DFT results

With r2SCAN, we obtain for rhombohedral Pt₂Pa₃P₃ in R3m, rhombohedral a crystal density of 12.27 g cm⁻³, a formation energy with respect to competing phases of 22 meV per atom and a cohesive energy E_c of 6.33 eV atom⁻¹.